{"formula": "monoclinic Ga2AlN3", "sg": "#6", "case": "Al(Ga)^× defect (site 3 of 4), vs. pure elements, 24 atoms/cell", "xc": "GGA-PBEsol", "defect formation enthalpy ΔHf [eV]": -1.7}
{"formula": "orthorhombic HfMoGe (100) surface", "sg": "#62", "case": "slab thickness = 10.4 Å", "xc": "rev-vdW-DF2", "remark": "doubtful: it includes the strain energy of another functional's geometry", "surface energy [J/m²]": 2.9}
{"formula": "Ruddlesden-Popper Ba2SnO4", "sg": "I4/mmm", "case": "Rb substituting for Ba, 1 in 10", "xc": "r²SCAN", "lattice constant a [Å]": 4.164, "lattice parameter c [Å]": 13.34, "⟨dNN⟩ (dopant site, 9-fold coordination) [Å]": 2.971, "ΔV/V (per-atom volumes) [%]": 0.496}
{"formula": "CuCoCr4S8", "sg": "F-43m", "case": "neutral Cu interstitial, 28-atom cell, from the pure elements", "xc": "rMS-RPBEl", "remark": "doubtful: it includes the strain energy of another functional's geometry", "defect formation enthalpy ΔHf [eV]": 0.8}
{"formula": "trigonal NaIrS2", "sg": "#164", "xc": "PET-MAD-S 1.6+D3(BJ) (machine-learned potential)", "VRH shear modulus G [GPa]": 46.80, "Hill-averaged Young's modulus [GPa]": 117.1, "C11 [GPa]": 164.0, "C12 [GPa]": 55.25, "C13 [GPa]": 43.39, "C33 [GPa]": 109.8}
{"formula": "monoclinic BaSnNb2O8 (100) surface", "sg": "#12", "case": "slab thickness = 4.5 Å", "xc": "HSE03", "electron affinity (EA) [eV]": 3.8}
{"formula": "tetragonal PtAg5", "sg": "#123", "case": "Va(Ag)^× defect (site 2 of 3), 24-atom host supercell", "xc": "r²SCAN", "electronic density of states near the Fermi level (within about 0.4 eV) [states/eV per atom]": 0.348}
{"formula": "Hf4Ru5Zn", "sg": "P4/mmm", "case": "neutral Ru-on-Zn antisite, 40-atom cell", "xc": "optPBE-vdW", "electronic density of states near the Fermi level (within about 0.4 eV) [states/eV per atom]": 0.412}
{"formula": "GdScO3", "sg": "P21/m", "case": "(010) surface, 7.7 Å film", "xc": "HSE", "net magnetization [μ_B/atom]": 1.4}
{"formula": "trigonal ordered Hf0.375Zr0.625N", "sg": "#156", "xc": "BEEF-vdW", "remark": "doubtful: it includes the strain energy of another functional's geometry", "formation energy [eV/atom]": -1.6}
{"formula": "orthorhombic In2Al2P3As", "sg": "#35", "case": "Cd(Al) defect, 1 of 8 replaced", "xc": "HSE", "calculated largest eigenvalue gap in the neighborhood of the Fermi level [eV]": 1.895, "calculated E_gap (HOMO-LUMO) [eV]": 0.000}
{"formula": "B2 VRu", "sg": "Pm-3m", "case": "Mn substituting for V, 1 in 16", "xc": "r²SCAN", "near-EF spin polarization [%]": 56.05, "maximum site-projected spin moment [μ_B]": 3.884}